Simulation summary

PBEsol run on Co4Zn in I4/m, no. 87 finished: bulk modulus = 210 GPa
WC run on ScAu3 in Pmmn, no. 59 finished: bulk modulus = 147 GPa
PBEsol run on Mo2Ru3Ni in P-6m2 finished: bulk modulus = 286 GPa
PBEsol run on Li2TlAsI6 in R-3, no. 148 finished: bulk modulus = 13 GPa
PBEsol run on TaNb3As2P2 in Cm finished: bulk modulus = 193 GPa
vdW-DF-C09 run on Sb2H8IBr in P4mm, no. 99 finished: bulk modulus = 23 GPa
PET-OMAD-S (machine-learned potential) run on Hf2Ga2Al in Fdd2 finished: bulk modulus = 112 GPa
PBEsol run on Rb2CuAuCl6 in I4/mmm, no. 139 finished: bulk modulus = 19 GPa